DFT (r2SCAN) predicts that an O vacancy plus N close to the interface between monoclinic-phase HfO2(001) and amorphous SiO2 (z = 0.6 Å into amorphous SiO2, with z = 0 at interface 1) (remark: one site in one model; includes a wider rearrangement of the stack; not checked against measurements) has a binding energy (positive if bound) relative to a free N atom (Fermi level at the VBM of monoclinic HfO2) of 2.00 eV.
HISS gives V_O + N near the interface of a-HfO2 on a-InGa3Zn2O8 (z = 0.1 Å into amorphous HfO2, with z = 0 at interface 2) (remark: one site in one model; the defect moves or rebonds away from this site; a lower structure may be missing; the passivant doesn't stay bonded at the defect; includes a wider rearrangement of the stack; its depth differs with its charge; not checked against measurements) a binding energy of N relative to a free N atom (positive if bound), Fermi level at the VBM of amorphous InGa3Zn2O8 of 8.44 eV.
HISS predicts that V_O+N near the interface of Al2O3 and Ga-terminated GaAs(001) (0.1 Å into the amorphous Al2O3 from interface 1, the upper cation-terminated (001) face of GaAs against Al2O3) (remark: one site in one model; includes a wider rearrangement of the stack; a lower structure may be missing; not checked against measurements) has a N binding energy Eb (free-atom reference, EF at the GaAs VBM, positive = bound) of 1.95 eV and an E_bind(N) (isolated-atom reference, exothermic positive, EF at midgap of GaAs) of 4.22 eV.
hybrid DFT (HSE06) gives V_O + N near the interface of a-Al2O3 on a-InGaZnO4 (z = 2.0 Å into amorphous Al2O3, with z = 0 at interface 2) (remark: one site in one model; a lower structure may be missing; the passivant doesn't stay bonded at the defect; includes a wider rearrangement of the stack; an unsure charge correction; not checked against measurements) a binding energy of N relative to a free N atom (positive if bound), Fermi level at the VBM of amorphous InGaZnO4 of 5.53 eV.
DFT (r2SCAN) predicts that an O vacancy with added N near the interface of amorphous HfO2 on amorphous InGaZn4O7 (0.2 Å into the amorphous HfO2 from interface 1) (remark: one site in one model; the defect moves or rebonds away from this site; a lower structure may be missing; includes a wider rearrangement of the stack; not checked against measurements) has a detachment energy of nitrogen as a free atom, with the charge state staying at +2 of 2.22 eV and an energy released on binding a free N atom, with the Fermi level at the conduction-band minimum of amorphous InGaZn4O7 of 2.22 eV.
hybrid DFT (HSE06) predicts that a regular Si-Si bond plus added nitrogen in the near-interface region of SiO2-covered Si(001) (model 2) (z = 1.9 Å into Si, with z = 0 at interface 1) (remark: one site in one model; the defect moves or rebonds away from this site; not checked against measurements) has a detachment energy of nitrogen as a free atom, with the charge state staying at +1 of 7.94 eV, a dissociation energy to release a free N atom with the Fermi level at the VBM of Si (positive if bound) of 6.60 eV and an Eb vs. free N atom (EF at Si midgap, positive if bound) of 6.04 eV.